DFT results

| compound | system | theory | remark | result |
|---|---|---|---|---|
| (2,4-dimethylpentadienyl)(ethylcyclopentadienyl)ruthenium adsorbed on Ru(0001), with a quarter layer of O in hcp hollows (2×2) | coverage 0.99 per nm², intact | r2SCAN+rVV10 | not checked against measurements | binding energy to the surface (negative if bound) -1.59 eV |
| CH₂F₂ on unpassivated, bare W(110) | molecular adsorption, coverage 0.88 nm⁻² | rev-vdW-DF2 | the same calculation in r2SCAN+rVV10 missed its lab check | binding energy to the surface (negative if bound) -0.22 eV |
| HCOOH adsorbed on hydroxylated monoclinic HfO2(-111), with 2.3 terminal OH, 2.3 bridging OH and 2.3 H2O per nm² | coverage 0.76 per nm², intact | rev-vdW-DF2//r2SCAN+rVV10 | not checked against measurements; at best metastable, as a reacted form is lower in r2SCAN+rVV10 | binding energy to the surface (negative if bound) -1.07 eV |
| atomic O adsorbed on bare anatase TiO2(101) | θ = 0.86 nm⁻² | ωB97M-V//r2SCAN+rVV10 | not checked against measurements | binding energy to the surface (negative if bound) -1.87 eV; adsorption energy with respect to 1/2 O₂(g) 0.81 eV |